Within rev-vdW-DF2, an adsorbed layer of (CH3)3CN on Al-terminated Al3Ta(110) (A = 1.4 nm²) (remark: not checked against measurements; the surface itself rearranges; may be far too high, as forms that rebuild the surface were set aside) is found to have a coverage-dependent average formation energy per adsorbate, θ = 5.0 nm⁻², relative to CH4, NH3 and H2 in the gas phase of 3.20 eV. an adlayer of RuCp on Ru(10-15) (A = 1.69 nm²) was studied in RPBE//rev-vdW-DF2 (remark: not checked against measurements), where its integral formation energy per adsorbate at 4.1 nm⁻², Ru(s)/CH4(g)/H2(g) references equals 6.56 eV. an adlayer of CH3O on Si-terminated C49-TiSi2(021) (axes a < c < b) (1.36 nm² cell) was studied in RPBE//rev-vdW-DF2 (remark: not checked against measurements), where its coverage-dependent average formation energy per adsorbate, θ = 0.7 nm⁻², relative to CH4, H2O and H2 in the gas phase equals 0.39 eV, its coverage-dependent average formation energy per adsorbate, θ = 3.7 nm⁻², relative to CH4, H2O and H2 in the gas phase equals 0.62 eV, its coverage-dependent average formation energy per adsorbate, θ = 5.2 nm⁻², relative to CH4, H2O and H2 in the gas phase equals 0.66 eV and its coverage-dependent average formation energy per adsorbate, θ = 7.4 nm⁻², relative to CH4, H2O and H2 in the gas phase equals 0.80 eV. Within optB88-vdW//rev-vdW-DF2, an adlayer of Me-amd on Si-terminated CoSi2(111) (1.49 nm² cell, Me-amd: N,N'-dimethylacetamidinate) (remark: not checked against measurements; the surface itself rearranges; the thin slab's top layer has slid) is found to have a coverage-dependent average formation energy per adsorbate, θ = 4.0 nm⁻², relative to CH4, NH3 and H2 in the gas phase of 3.54 eV. the NH2/ScSi(010) adlayer (Sc/Si-terminated substrate, cell axes c < a < b) (A = 1.16 nm²) was studied in RPBE//rev-vdW-DF2 (remark: not checked against measurements; the surface itself rearranges; may be far too high, as forms that rebuild the surface were set aside), where its mean energy of formation per adsorbate from NH3(g) and H2(g) at 12.0 per nm² equals -0.17 eV, its mean energy of formation per adsorbate from NH3(g) and H2(g) at 12.9 per nm² equals -0.08 eV and its mean energy of formation per adsorbate from NH3(g) and H2(g) at 13.8 per nm² equals 0.02 eV. Within r²SCAN+rVV10//rev-vdW-DF2, (CH3)3CN(ads) on Mo(321) (A = 1.67 nm²) (remark: not checked against measurements) is found to have a coverage-dependent average formation energy per adsorbate, θ = 4.2 nm⁻², relative to CH4, NH3 and H2 in the gas phase of 1.45 eV. an adlayer of acac on Al-terminated RuAl(100) (1.07 nm² cell, acac: acetylacetonate) was studied in RPBE//rev-vdW-DF2 (remark: not checked against measurements; lies above a mixture of thinner and denser layers in rev-vdW-DF2), where its coverage-dependent average formation energy per adsorbate, θ = 1.9 nm⁻², relative to CH4, H2O and H2 in the gas phase equals 4.67 eV. adsorbed layer of Cl atoms on Ni/Si-terminated NiSi(111) (A = 1.16 nm²) was studied in RPBE//rev-vdW-DF2 (remark: not checked against measurements; the surface itself rearranges; may be far too high, as forms that rebuild the surface were set aside), where its mean reaction energy per adsorbate for forming the adlayer from Cl2(g), at 12.1 nm⁻² equals -0.89 eV. CN(ads) on Ni(111) (A = 0.85 nm²) was studied in RPBE//rev-vdW-DF2 (remark: not checked against measurements; the surface itself rearranges), where its coverage-dependent average formation energy per adsorbate, θ = 5.9 nm⁻², relative to CH4, NH3 and H2 in the gas phase equals 2.93 eV and its coverage-dependent average formation energy per adsorbate, θ = 7.1 nm⁻², relative to CH4, NH3 and H2 in the gas phase equals 3.01 eV. OH-covered Mo/Si-terminated tetragonal MoSi2(110) (A = 1.25 nm²) was studied in RPBE//rev-vdW-DF2 (remark: not checked against measurements; at best metastable in rev-vdW-DF2), where its mean energy of formation per adsorbate from H2O(g) and H2(g) at 8.0 per nm² equals -0.27 eV, its mean energy of formation per adsorbate from H2O(g) and H2(g) at 11.2 per nm² equals -0.22 eV, its mean energy of formation per adsorbate from H2O(g) and H2(g) at 12.8 per nm² equals -0.16 eV, its mean energy of formation per adsorbate from H2O(g) and H2(g) at 13.6 per nm² equals -0.08 eV and its mean energy of formation per adsorbate from H2O(g) and H2(g) at 16.8 per nm² equals 0.24 eV. BH(ads) on Rh(211) (A = 1.07 nm²) was studied in optB88-vdW//rev-vdW-DF2 (remark: the surface itself rearranges), where its mean energy of formation per adsorbate from BH3(g) and H2(g) at 23.4 per nm² equals -1.37 eV. Within r²SCAN+rVV10//rev-vdW-DF2, an adlayer of CH on Si-terminated IrSi(011) (axes b < a < c) (A = 1.57 nm²) (remark: not checked against measurements; the surface itself rearranges; lies above a mixture of thinner and denser layers in rev-vdW-DF2) is found to have a mean energy of formation per adsorbate from CH4(g) and H2(g) at 2.5 per nm² of 1.85 eV and a mean energy of formation per adsorbate from CH4(g) and H2(g) at 5.1 per nm² of 1.84 eV. Within r²SCAN+rVV10//rev-vdW-DF2, an adlayer of dmap on Si-terminated NiSi2(111) (1.15 nm² cell, dmap: 1-dimethylamino-2-propoxide) (remark: not checked against measurements) is found to have an adlayer formation energy per adsorbate at 0.9 nm⁻², from CH4(g), H2O(g), NH3(g) and H2(g) of 2.97 eV, an adlayer formation energy per adsorbate at 1.7 nm⁻², from CH4(g), H2O(g), NH3(g) and H2(g) of 3.00 eV, an adlayer formation energy per adsorbate at 2.6 nm⁻², from CH4(g), H2O(g), NH3(g) and H2(g) of 3.18 eV, an adlayer formation energy per adsorbate at 3.5 nm⁻², from CH4(g), H2O(g), NH3(g) and H2(g) of 3.54 eV, an adlayer formation energy per adsorbate at 4.3 nm⁻², from CH4(g), H2O(g), NH3(g) and H2(g) of 3.83 eV and an adlayer formation energy per adsorbate at 5.2 nm⁻², from CH4(g), H2O(g), NH3(g) and H2(g) of 4.22 eV. an adlayer of SiH on Si-terminated PtSi(011) (axes b < a < c) (A = 1.58 nm²) was studied in r²SCAN+rVV10//rev-vdW-DF2 (remark: not checked against measurements), where its mean energy of formation per adsorbate from SiH4(g) and H2(g) at 12.0 per nm² equals -0.32 eV. an adlayer of atomic C on Ni-terminated δ-Ni2Si(100) (axes b < a < c) (1.05 nm² cell) was studied in optB88-vdW//rev-vdW-DF2 (remark: not checked against measurements; the surface itself rearranges; may be far too high, as forms that rebuild the surface were set aside), where its mean energy of formation per adsorbate from CH4(g) and H2(g) at 7.6 per nm² equals 2.79 eV. N/Ir(211) adlayer system with atomic N (A = 1.09 nm²) was studied in r²SCAN+rVV10//rev-vdW-DF2, where its mean reaction energy per adsorbate for forming the adlayer from N2(g), at 0.9 nm⁻² equals -0.77 eV, its mean reaction energy per adsorbate for forming the adlayer from N2(g), at 3.7 nm⁻² equals -0.50 eV, its mean reaction energy per adsorbate for forming the adlayer from N2(g), at 5.5 nm⁻² equals -0.31 eV, its mean reaction energy per adsorbate for forming the adlayer from N2(g), at 7.3 nm⁻² equals -0.13 eV and its mean reaction energy per adsorbate for forming the adlayer from N2(g), at 9.1 nm⁻² equals 0.01 eV. atomic H adlayer on Si-terminated Mo3Si(110) (A = 1.35 nm²) was studied in rev-vdW-DF2 (remark: not checked against measurements; lies above a mixture of thinner and denser layers in rev-vdW-DF2), where its mean reaction energy per adsorbate for forming the adlayer from H2(g), at 3.0 nm⁻² equals -0.08 eV, its mean reaction energy per adsorbate for forming the adlayer from H2(g), at 5.9 nm⁻² equals -0.11 eV, its mean reaction energy per adsorbate for forming the adlayer from H2(g), at 8.9 nm⁻² equals -0.11 eV and its mean reaction energy per adsorbate for forming the adlayer from H2(g), at 11.8 nm⁻² equals -0.12 eV. an adlayer of OH on Al/Co-terminated CoAl(110) (0.91 nm² cell) was studied in rev-vdW-DF2 (remark: not checked against measurements; the surface itself rearranges; lies above a mixture of thinner and denser layers in rev-vdW-DF2), where its mean energy of formation per adsorbate from H2O(g) and H2(g) at 11.0 per nm² equals -0.84 eV.